Calculated properties

clean (1̄11)-oriented monoclinic ZrO₂ surface, surface Zr atom (bonded to 6 O, and to O of the adsorbate; 1.4 Å below the adsorbate-free surface's top heavy atom; one of 2 alike) beside reacted hexafluoroacetylacetone (enol) (split into C5HF6O2 (on Zr) and H (on O)), coverage = 0.75/nm2 | PBEsol ΔSCF on r2SCAN+rVV10 geometries (remark: its lab check passed, but had no case like this; its calibration, in a metal, may not carry over; other products may be lower; less sure for a transition metal in a compound) | Zr 3d5/2 XPS binding energy referred to the vacuum level of the surface before adsorption and calibrated to a single measured peak: 186.52 eV